Simulation summary

formula	space group	case	functional	result
hexagonal Ba2NiCuAs2	P-6m2	-	DFT (PBEsol)	energy of formation -0.75 eV/atom
tetragonal RhCo5	P4/mmm	in the RhCu5 lattice	SevenNet-l3i5 (machine-learned potential)	lowest optical phonon at the zone centre (negative if imaginary) 73.03 cm⁻¹